PBEsol predicts that monoclinic Sr2TaNbO7 [Cm] (remark: doubtful) has a hole effective mass (harmonic mean over directions) of 1.713 m₀.
vdW-DF3-opt1 gives Ta3ZrW2 [P4/mmm] a softest optical mode frequency at q = 0 (negative if unstable) of 61.31 cm-1.
GFN1-xTB (tight binding) gives trigonal Ge3Si2C [P3m1] (-1% biaxial strain in the (10-10) plane) (remark: without LO-TO splitting) a highest phonon wavenumber at q = 0 (without LO–TO splitting) of 714 cm-1.
r2SCAN predicts that monoclinic CsRbTlInTe2 [Pm] has a ΔEf of -0.8 eV per atom.
LDA predicts that tetragonal ordered InP0.6As0.4 [I-4m2] has an average volume per atom of 26 Å³ per atom.
r2SCAN predicts that orthorhombic Y4S3O4 [Amm2] has a calculated band gap Eg of 2.4 eV.
PBEsol gives cubic LuCu4In [F-43m] (+3.6% biaxial strain in the (001) plane) a DOS within ~0.2 eV of EF of 0.123 states/eV per atom, a total energy per atom referenced to zero strain of 21.75 meV per atom and an avg. in-plane stress (+ = tension) of 6.188 GPa.
MACE-MPA-0 (machine-learned potential) predicts that tetragonal Sc2HfInC [P4/mmm] (+1.5% uniaxial strain along [110], other dimensions held) has a total energy per atom referenced to zero strain of 2.727 meV per atom and a uniaxial stress (tension positive) of 3.072 GPa.
rev-vdW-DF2 gives tetragonal PtIr2Cu [P4/mmm] an average volume per atom of 14 Å³ per atom.
rVV10 predicts that Na2Ga2S3Se [R3m] has a DOS within ~0.2 eV of EF of 0.771 states/eV per atom.
MACE-MPA-0 (machine-learned potential) gives tetragonal RhCu [P4/mmm] an average volume per atom of 13 Å³ per atom.
GAM predicts that tetragonal CdZrNi2 [P4/mmm] has a B0 of 102 GPa.
MACE-MPA-0 (machine-learned potential) gives tetragonal Zr2TiNi [P4mm] a softest optical mode frequency at q = 0 (negative if unstable) of 92.63 cm-1.
PBEsol gives monoclinic CaTlSbBr2Cl4 [C2] (+1.5% uniaxial strain along [001]) an average volume per atom of 33 Å³ per atom.
PBEsol gives rhombohedral Cs2MgC2O6 [R-3m] (remark: doubtful: it relaxed to a cell whose proportions differ from the given one's by over 8%) a θD^el of 271.5 K.
PBEsol predicts that monoclinic RbPBr6 [C2/m] (remark: doubtful: the gap is so narrow that the bands may be inverted) has a conduction-band effective mass of 0.44 m₀.